Simulation summary

Calculations on tetragonal NiWTi2 [P4/mmm, no. 123] with SevenNet-l3i5 (machine-learned potential) yield a B0 of 169 GPa.

With PET-OMAD-S (machine-learned potential), we obtain for Hf2Ta2CN [Cmmm] a B0 of 220 GPa.

With r2SCAN0, we obtain for Ag4Zn2Si2Se3S5 [P1] a calculated band gap of 3.56 eV.

Calculations on TiNbRu2 [P4/mmm] with PBEsol yield a heat of formation of -0.46 eV per atom.

Calculations on cubic BiHf3 [Pm-3n, no. 223] with PBEsol (remark: without LO-TO splitting) yield a highest-frequency Γ mode without LO–TO splitting of 194 1/cm.

Calculations on NiRh3Al6 [Amm2] with MACE-MPA-0 (machine-learned potential) (remark: doubtful: the cell and its end members may not have kept one structure) yield a mixing enthalpy with respect to I4/mmm Ni2Al3 and I4/mmm Rh2Al3 of 9.809 meV per atom.

Calculations on monoclinic AuPt4 [C2/m, no. 12] with PBEsol yield a volume per atom of 15.4 Å³ per atom.

With PBEsol, we obtain for tetragonal NiCu2W [P4/mmm, no. 123] (on the lattice of WRu2Ni) (remark: without LO-TO splitting) a highest-frequency Γ mode without LO–TO splitting of 200 1/cm.

Calculations on tetragonal Bi4Pd4Zr3 [I-42m, no. 121] with HISS (remark: doubtful) yield a directionally averaged hole effective mass (harmonic mean) of 0.339 m0.

With r²SCAN, we obtain for rhombohedral SnSrNa2Br6 [R3, no. 146] a static k value of 10.3.

With r²SCAN, we obtain for tetragonal Al3MoSc4 [I4/mmm, no. 139] a N(E) within ~0.2 eV of EF of 0.438 states/eV per atom.

With OFR2, we obtain for TaNb5N6 [R32] a N(E) within ~0.4 eV of EF of 0.130 states/eV per atom.